Simulation summary

AcLaTl2Te2Se2 (P2/m)
functional: HSE06 hybrid DFT
calculated band gap Eg: 1.86 eV

RhNiAl2, (110) film, about 12 Å thick, with Ti for the outermost Al
functional: HSE06 hybrid DFT
calculated band gap Eg: 0.00 eV

InAs (indium arsenide) (P4₂/mnm), (001) face, 8.6 Å slab
functional: HSE06 hybrid DFT
calculated band gap Eg: 1.34 eV
measured: bulk InAs (zincblende, F-43m): band gap = 0.35 eV (300 K)

Au₅Ba(101̄0) (P6/mmm), 12.0 Å slab
functional: rev-vdW-DF2
calculated band gap Eg: 0.00 eV
measured: bulk Au5Ba (P6/mmm): band gap = 0 eV (a metal, no gap)